HfTaMoSe6 [C2] | r2SCAN+rVV10 | E_f: -1.06 eV per atom
NO22Zr6S5F15 [P1, No. 1] | DFT (r2SCAN) | V/N: 17.0 Å^3/atom
AlScY2O6 [P2_1/c, No. 14] | DFT (r2SCAN) | net magnetization: 0.00 μB/atom
V2SiO4 [Fd-3m] | r2SCAN+U | E_compound − E_competing phases: -34 meV/atom
Cr2SnSe5 [P-6m2] | r2SCAN+rVV10 | net magnetization: 0.00 μB/atom
Ge3N4 [I-43d] | DFT (r2SCAN) | shear modulus of elasticity: 112 GPa | Young's modulus (Y): 284 GPa; vs expt.: Ge3N4 (γ, spinel, Fd-3m): shear modulus = 141 GPa (nanoindentation)
GeV2S7 [P-1, No. 2] | r2SCAN+rVV10 | E_f: -0.73 eV per atom
zincochromite (zinc chromite) | r2SCAN+U | net magnetization: 0.00 μB/atom